| Formula | Case | Functional | Remark | Result |
|---|---|---|---|---|
| Si dangling bond (backed by one Ge, one O and one Si) with added OH near the interface of HfO2/SiO2 on Si0.75Ge0.25(001) strained to Si | 0.6 Å deep in Si0.75Ge0.25, from interface 1 at its top (001) face bordering SiO2 | r2SCAN | one site in one model; the site was built around H, so may be tight; a lower structure may be missing; not checked against measurements | binding energy (positive if bound) relative to a free OH radical (charge 0 before and after) 4.94 eV; binding energy (positive if bound) relative to a free OH radical (Fermi level at the VBM of Si0.75Ge0.25) 4.94 eV; binding energy (positive if bound) relative to a free OH radical (Fermi level at mid-gap of Si0.75Ge0.25) 4.94 eV; binding energy (positive if bound) relative to a free OH radical (Fermi level at the CBM of Si0.75Ge0.25) 4.94 eV |
| Si dangling bond (backed by two Si and one O) with added OH near the interface of HfO2 on Si(001) | depth 0.6 Å in the Si, lower (001) face against HfO2, interface 2 | HSE06 | one site in one model; the site was built around H, so may be tight; a lower structure may be missing; not checked against measurements | binding energy (positive if bound) relative to a free OH radical (charge 0 before and after) 5.22 eV; binding energy (positive if bound) relative to a free OH radical (Fermi level at the VBM of Si) 4.90 eV; binding energy (positive if bound) relative to a free OH radical (Fermi level at mid-gap of Si) 5.22 eV; binding energy (positive if bound) relative to a free OH radical (Fermi level at the CBM of Si) 5.09 eV |
| C dangling bond (backed by three Si) with added OH near the interface of SiO2 on the polar faces of 4H-SiC | interface 2 (SiO2 on the carbon face, (000-1), of 4H-SiC), 0.9 Å into the 4H-SiC | HISS | one site in one model; the site was built around H, so may be tight; a lower structure may be missing; not checked against measurements | binding energy (positive if bound) relative to a free OH radical (charge +1 before and after) 3.30 eV; binding energy (positive if bound) relative to a free OH radical (charge 0 before and after) 3.18 eV; binding energy (positive if bound) relative to a free OH radical (Fermi level at the VBM of 4H-SiC) 3.20 eV; binding energy (positive if bound) relative to a free OH radical (Fermi level at mid-gap of 4H-SiC) 3.18 eV; binding energy (positive if bound) relative to a free OH radical (Fermi level at the CBM of 4H-SiC) 1.78 eV |
| As dangling bond (backed by one Al, one Ga and one In) with added OH near the interface of Al2O3 on As-terminated In0.5Ga0.5As(001) | 0.8 Å inside In0.5Ga0.5As from interface 2, where its bottom As-terminated (001) surface meets Al2O3 | HSE06 | one site in one model; the site was built around H, so may be tight; a lower structure may be missing; the passivant doesn't stay bonded at the defect; the defect moves or rebonds away from this site; not checked against measurements | binding energy (positive if bound) relative to a free OH radical (charge -1 before and after) 3.43 eV; binding energy (positive if bound) relative to a free OH radical (Fermi level at the CBM of In0.5Ga0.5As) 3.53 eV |
| Si dangling bond (backed by two O and one Si) with added OH near the interface of SiO2 on Si(110) | at a depth of 1.4 Å in amorphous SiO2 from interface 1 | HSE06 | one site in one model; the site was built around H, so may be tight; a lower structure may be missing; not checked against measurements | binding energy (positive if bound) relative to a free OH radical (charge 0 before and after) 5.39 eV; binding energy (positive if bound) relative to a free OH radical (Fermi level at the VBM of Si) 4.77 eV; binding energy (positive if bound) relative to a free OH radical (Fermi level at mid-gap of Si) 5.33 eV; binding energy (positive if bound) relative to a free OH radical (Fermi level at the CBM of Si) 5.39 eV |
| Si dangling bond (backed by two O and one Si) with added OH near the interface of SiO2 on Si0.75Ge0.25(110) strained to Si | at a depth of 1.4 Å in amorphous SiO2 from interface 1 | HSE06 | one site in one model; the site was built around H, so may be tight; a lower structure may be missing; not checked against measurements | binding energy (positive if bound) relative to a free OH radical (charge 0 before and after) 5.37 eV; binding energy (positive if bound) relative to a free OH radical (Fermi level at the VBM of Si0.75Ge0.25) 5.03 eV; binding energy (positive if bound) relative to a free OH radical (Fermi level at mid-gap of Si0.75Ge0.25) 5.37 eV; binding energy (positive if bound) relative to a free OH radical (Fermi level at the CBM of Si0.75Ge0.25) 5.37 eV |
| Si(001)/Si4O5N2 interface | Si dangling bond (backed by three Si, a centre of the Pb family) with added OH near the interface, Si side of interface 1, d = 0.9 Å | HISS | one site in one model; the site was built around H, so may be tight; a lower structure may be missing; not checked against measurements | binding energy (positive if bound) relative to a free OH radical (charge 0 before and after) 3.84 eV; binding energy (positive if bound) relative to a free OH radical (Fermi level at the VBM of Si) 3.84 eV; binding energy (positive if bound) relative to a free OH radical (Fermi level at mid-gap of Si) 3.84 eV; binding energy (positive if bound) relative to a free OH radical (Fermi level at the CBM of Si) 3.84 eV |